DFT results

With SG4, we obtain for Ti3TaAl2C2 in P3m1 a density of states N(E) averaged over approximately E$_F$ ± 0.4 eV of 0.371 states/eV per atom.